Sn3In3Lu2 (R-3m, #166) by r2SCAN+rVV10 → ΔE_f -0.4 eV atom⁻¹
BaCd (Pm-3m) by linear response in PBEsol → total EPC strength 0.43
LaZnPO (P3m1), temperature: 300, grain: 20 by r2SCAN meta-GGA → phonon thermal conductivity κ_ph in the direction where it is highest, from the Boltzmann equation with r2SCAN at 300 K 6.61 W m⁻¹ K⁻¹, r2SCAN-BTE orientationally averaged lattice thermal conductivity at 300 K in the isotopically pure limit 6.15 W m⁻¹ K⁻¹, 4ph scattering rate Γ_4ph normalised by the total rate for heat-carrying modes at 300 K (BTE with r2SCAN force constants) 8 %, Λ_50 at 300 K (phonon BTE, r2SCAN) 53.4 nm
Rh2CsAs2 (I4/mmm, #139) by GGA-PBEsol → theoretical density 7.03 g/cc, density of states at the Fermi level 0.29 per eV per atom
ZnTl2F4 (I4/mmm, #139) by r2SCAN meta-GGA → cell volume per atom 17 Å³ per atom
Ni2SbTe2 (R3m, #160) by GGA-PBEsol → resistivity ρ at 300 K 28 μΩ·cm
Cs2SiSb2 (Ibam, #72) by r2SCAN meta-GGA → cell volume per atom 44 Å³ per atom
Sn4In2ScY (I4/mmm, #139) by r2SCAN+rVV10 → maximum zone-center phonon frequency without the nonanalytic correction 177 cm⁻¹, min. optical phonon freq. 54 cm⁻¹, Sc vibrational wavenumber (in phase with its own images) 131 cm⁻¹
Pb3I2Cl4 (R-3m, #166) by DD-r2SCANH with spin-orbit coupling → theoretical energy gap 3.0 eV
Si2O9P2 (I4/m, #87) by HSE06 hybrid DFT → theoretical smallest direct band-gap energy E_g,dir 7.72 eV
ZnPd2Fe3 (P-3m1, #164) by GGA-PBE → magnetic moment per atom 1.4 μ_B/atom
NbPdSi (Pnma) by r2SCAN+rVV10 → theoretical density 8.42 g/cc, energy relative to the most stable decomposition products -21 meV atom⁻¹, atomisation energy per atom 6.07 eV atom⁻¹, density of states at the Fermi level 0.55 per eV per atom
NbO4Cl (P21, #4) by GGA-PBEsol → theoretical density 3.62 g/cc
BiCs2Br5 (Pnma, #62) by r2SCAN+rVV10 → theoretical density 4.91 g/cc, energy relative to the most stable decomposition products 25 meV atom⁻¹, atomisation energy per atom 2.93 eV atom⁻¹
Tc5Ti (P-62m, #189) by r2SCAN meta-GGA → magnetic moment per atom 0.0 μ_B/atom
NbCsCl6 (R-3, #148) by HSE06 hybrid DFT → theoretical smallest direct band-gap energy E_g,dir 3.43 eV
MgLiSi (P-62m, #189) by r2SCAN meta-GGA → ΔE_f -0.2 eV atom⁻¹
InAu (P63/mmc, #194) by r2SCAN meta-GGA → theoretical density 11.59 g/cc, energy relative to the most stable decomposition products -20 meV atom⁻¹, atomisation energy per atom 3.19 eV atom⁻¹, density of states at the Fermi level 0.41 per eV per atom
Zn2CaP2 (P-3m1, #164) by r2SCAN+rVV10 → theoretical smallest direct band-gap energy E_g,dir 1.44 eV
TlPdZrLi (F-43m, #216) by r2SCAN, of the electrons alone, at long wavelengths → birefringence 0.000, refraction index 4.610
LiCaCo4Si4 (P4/mmm) by r2SCAN meta-GGA → cell volume per atom 14 Å³ per atom
SnTi3C (Pm-3m, #221), wavelength: 450, thickness: 10 by PBEsol, for the best-conducting or the mean polarisation → energy of the lowest-lying plasmon mode for the most conducting or the mean polarization 18.00 eV
LaIO4 (C2221, #20) by r2SCAN+rVV10 → shear modulus G 29.5 GPa, Young modulus 75.5 GPa
Rb2P3 (Fmmm, #69) by r2SCAN meta-GGA → magnetic moment per atom 0.0 μ_B/atom